First-principles data

OScTiZr2 in P4/mmm / r²SCAN / bulk modulus 122 GPa
YIrAl4Ge2 in R-3m / r²SCAN / n(Ge 4s) per atom summed over filled states 1.3 / EF-referenced center of mass of the occupied Ge 4s partial DOS -8.81 eV / n(Ge 4p) per atom summed over filled states 3.2 / EF-referenced center of mass of the occupied Ge 4p partial DOS -2.78 eV
As2Sr in Pnma / r2SCAN+rVV10 / ratio of absorption cross-section to particle volume for a small sphere suspended in water at wavelengths of 400 to 700 nm 6.8 μm²/μm³ / ratio of absorption cross-section to particle volume for a small sphere suspended in water at wavelengths of 700 to 1350 nm 3.5 μm²/μm³
Nb4Ru5In in P4/mmm / r²SCAN / bulk modulus 221 GPa